Q: What does r2SCAN meta-GGA give for the 24 Zn atoms in amorphous InGaZnO4 (defect-free, quenched sample 5) (remark: such values missed their lab check; a learned potential made the glass)?
A: The mean size of the quadrupole coupling C_Q of ⁶⁷Zn (over all) is 19.5 MHz, the mean size of the quadrupole coupling C_Q of ⁶⁷Zn (over the 13 bonded to 4 O) is 21.2 MHz and the mean size of the quadrupole coupling C_Q of ⁶⁷Zn (over the 10 bonded to 5 O) is 17.6 MHz.

Task: estimate the r2SCAN meta-GGA result for the 24 Zn atoms in amorphous In-Ga-Zn-O (In:Ga:Zn = 1:3:2) (defect-free, quenched sample 1) (remark: such values missed their lab check; a learned potential made the glass).
Answer: mean size of the quadrupole coupling C_Q of ⁶⁷Zn (over all) 21.4 MHz, mean size of the quadrupole coupling C_Q of ⁶⁷Zn (over the 19 bonded to 4 O) 22.2 MHz and mean size of the quadrupole coupling C_Q of ⁶⁷Zn (over the 5 bonded to 5 O) 18.4 MHz

Q: What does r²SCAN with semicore states give for amorphous In-Ga-Zn-O (In:Ga:Zn = 2:2:1) (defect-free) (remark: such values missed their lab check; a learned potential made the glass)?
A: The mean size of the quadrupole coupling C_Q of ⁶⁷Zn (highest of 8 quenched samples) is 25.6 MHz, the scatter (1σ) of the mean size of the quadrupole coupling C_Q of ⁶⁷Zn (over 8 quenched samples) is 2.4 MHz, the mean size of the quadrupole coupling C_Q of ⁷¹Ga (mean over 8 quenched samples) is 17.5 MHz, the mean size of the quadrupole coupling C_Q of ⁷¹Ga (lowest of 8 quenched samples) is 16.3 MHz, the mean size of the quadrupole coupling C_Q of ⁷¹Ga (highest of 8 quenched samples) is 18.6 MHz and the scatter (1σ) of the mean size of the quadrupole coupling C_Q of ⁷¹Ga (over 8 quenched samples) is 0.7 MHz.

Q: What does LAK on r²SCAN geometries give for the 24 Zn atoms in amorphous In-Ga-Zn-O (In:Ga:Zn = 3:1:2) (defect-free, quenched sample 3) (remark: such values missed their lab check; a learned potential made the glass)?
A: The mean size of the quadrupole coupling C_Q of ⁶⁷Zn (over all) is 24.4 MHz, the mean size of the quadrupole coupling C_Q of ⁶⁷Zn (over the 18 bonded to 4 O) is 24.5 MHz and the mean size of the quadrupole coupling C_Q of ⁶⁷Zn (over the 5 bonded to 5 O) is 19.6 MHz.